1. La2Y3Se4 in Immm: r²SCAN+rVV10 occupied Se 4p band centre relative to E<sub>F</sub> -4.85 eV
2. C28H22Ag2Cl2O8 in P-1: r²SCAN+rVV10 E_above_hull 490 meV per atom, energy of cohesion 4.83 eV/atom, density ρ 2.09 g/cm^3
3. CuNiTi in Pnma, #62: r²SCAN optical dielectric constant (real part, 633 nm) 13, ε″(633 nm) 22
4. BiCa<sub>6</sub>O<sub>8</sub> in Fm-3m, #225: r²SCAN number of 6s electrons per bismuth atom in filled states 1.4, occupied Bi 6s band centre relative to E<sub>F</sub> -9.69 eV, number of 6p electrons per bismuth atom in filled states 1.4, occupied Bi 6p band centre relative to E<sub>F</sub> -5.21 eV, number of 2p electrons per oxygen atom in filled states 5.3, occupied O 2p band centre relative to E<sub>F</sub> -3.40 eV
5. Sn<sub>3</sub>PdCa<sub>3</sub>Ge<sub>2</sub> in P-62m, #189: r²SCAN DOS at E<sub>F</sub> with SOC 0.35 per eV per atom
6. CaBi<sub>6</sub>O<sub>20</sub>As<sub>4</sub> in P-1, #2: HSE06 calculated E<sub>g</sub> 4.8 eV
7. La2RuAuC in P4/mmm: r²SCAN shortest Ru–C distance 1.94 Å, shortest La–C distance 2.67 Å, shortest La–Au distance 3.30 Å
8. AgSe in C2/m, #12: r²SCAN volume per atom 22 A^3/atom
9. K3ThU2O9 in P3m1: r²SCAN+U E<sub>VBM</sub> − E<sub>VBM</sub>(opposite spin) 0.96 eV, onset of opposite-spin states above the bottom of the conduction band 0.03 eV
10. IrNiSrGe<sub>2</sub> in I-4m2, #119: r²SCAN shortest Ir–Ge distance 2.42 Å, shortest Ni–Ge distance 2.42 Å, shortest Sr–Ge distance 3.26 Å
11. La<sub>3</sub>PbI<sub>3</sub> in I4<sub>1</sub>32, #214: r²SCAN+rVV10 shortest Pb–La distance 3.15 Å, shortest La–I distance 3.33 Å
12. ordered ScGa<sub>0.5</sub>Al<sub>1.5</sub> in Pmm2, #25: r²SCAN free-carrier plasma energy without interband screening 4.61 eV, lowest unscreened intraband plasma energy over electric-field directions 3.72 eV, lowest-energy plasmon 15.08 eV, fraction of incident sunlight absorbed by an opaque specimen 43 %, visible light transmission (VLT) through a 10 nm film 24 %, width of the energy range where the principal components of Re ε differ in sign 0.00 eV